formula, method, remark, diffusion barrier of the La interstitial or interstitialcy along [001] [eV], diffusion barrier of the La interstitial or interstitialcy along [1-20] [eV]
La diffusion along the Σ5 (210)[001] symmetric tilt grain boundary in fcc Rh, DFT (r2SCAN), this method missed its lab check; may depend on the cell's width, 1.91, 1.91